Computed values

Ti₅S₄Se₆ (Cm, #8), Cm order with 47% unlike pairs
functional: vdW-DF-C09
remark: doubtful: it includes the strain energy of another functional's geometry
energy difference ΔE with respect to the C2/m arrangement having 53% dissimilar-atom pairs: -1.983 meV per atom